PbInTlHgBr4 (space group Cm) | SevenNet-l3i5 (machine-learned potential) (remark: doubtful: it relaxed to a cell whose proportions differ from the given one's by over 8%) | incompressibility: 3 GPa
Al8Mn5 (space group R3m), vanadium substitutional on Mn (next to 8 Al and 4 Mn), 1 out of 10 | PET-OMat-S (machine-learned potential) | ΔE_sub: 0.05 eV
Pd4CaGe2(001) slab (space group P42/mnm), film thickness 3.9 Å | PBEsol | work function Φ: 4.31 eV
NbSe2IBr (space group P-1), Cl substitutional on I (ClI), 1 out of 6 | r²SCAN+D3(BJ)-ATM | ΔE_sub: -0.71 eV
L12 Rh3V(111) slab, film thickness 8.7 Å | LDA | electronic DOS in a window of about ±0.2 eV centered on the Fermi energy: 1.122 states/eV per atom
CdO(0001) slab (space group P63/m), film thickness 7.4 Å | PBEsol+D3(BJ) | E_vac − E_VBM: 5.78 eV
CdS(110) slab (space group P42/mnm), film thickness 7.5 Å | PBEsol | work function Φ: 4.90 eV [measured: CdS (wurtzite, P63mc): work function 4.4 eV (n-type)]
Cr5S8 (space group C2/m), neutral Cr vacancy (site 3 of 3), 26-atom cell, Cr-rich | PET-OMat-S (machine-learned potential) (remark: not the ground state) | formation enthalpy: 2.95 eV
rocksalt AgBr(110) slab (space group Fm-3m), film thickness 14.0 Å | r2SCAN | E_vac − E_VBM: 5.68 eV [measured: AgBr (Fm-3m): ionisation energy 6 eV (photoemission threshold)]
ZnCuRhHf(110) slab (space group F-43m), film thickness 8.7 Å | r2SCAN | electronic DOS in a window of about ±0.2 eV centered on the Fermi energy: 0.474 states/eV per atom
Ir10Pd2Sc3La6Sb9 (space group C2), intermediate pair configuration | PBEsol | electronic DOS in a window of about ±0.4 eV centered on the Fermi energy: 0.675 states/eV per atom | pair association energy (negative favors association): 0.033 eV
PdTl2Cl6 (space group Fm-3m), (110) surface, 13.7 Å film | HSE06 | specific surface energy: 0.07 J/m2
SnIrZr (space group P-62c) | HSE03 | electronic DOS in a window of about ±0.4 eV centered on the Fermi energy: 0.289 states/eV per atom
D022 Al3Ta (space group I4/mmm), Be substitutional on Al (BeAl) (site 1 of 2), 3.7% Be doping | r2SCAN | electronic DOS in a window of about ±0.4 eV centered on the Fermi energy: 0.187 states/eV per atom
Cd4BeSe2S3 (space group C2) | PBEsol | CBM effective mass: 0.13 m_e
Ir2Ti (space group C2/m), Fe substitutional on Ir (FeIr) (next to 7 Ir and 5 Ti), 1 out of 24 | r2SCAN | electronic DOS in a window of about ±0.4 eV centered on the Fermi energy: 0.577 states/eV per atom | spin polarisation in the vicinity of the Fermi level: -1.95 % | total spin magnetic moment of the cell: 1.98 μB | maximum site-projected spin moment: 2.705 μB
CrFeNi6 (space group P4/mmm), Pt substituting for Ni (next to 2 Cr, 2 Fe and 8 Ni), 1 in 24 | PBEsol | ΔE_sub: -0.26 eV
TlLaI (space group P-3m1) | LDA | average volume per atom: 35.2 Å³/atom
MnB2GeO6 (space group R-3), Si substitutional on B (SiB), 1 out of 8 | r2SCAN | lattice constant a: 4.679 Å | c-axis length: 15.08 Å | average distance from the dopant site to its 3 nearest neighbors: 1.675 Å | ΔV_atom/V_atom: 4.022 %
AlHf2N(11-20) slab (space group R-3m), film thickness 4.7 Å | r2SCAN | work function Φ: 3.53 eV
MgZrSb (space group I4/mmm), (001) surface, 7.4 Å film | r²SCAN+SOC (remark: doubtful: it includes the strain energy of another functional's geometry) | specific surface energy: 0.58 J/m2
Mg2Cd3Se5 (space group I-4m2), Bi substituting for Se (site 1 of 3), 1 in 25 | HSE06 | computed max. energy gap near EF: 1.124 eV | computed E_LUMO − E_HOMO: 0.000 eV | total spin magnetic moment of the cell: 1 μB | maximum site-projected spin moment: 0.307 μB
IrRbTe2(11-20) slab (space group R-3m), film thickness 10.3 Å | PBEsol | E_vac − E_VBM: 3.35 eV
NaH2I (space group P21/m), ultrathin sheet, 3 layers thick | r2SCAN | E_vac − E_VBM: 6.21 eV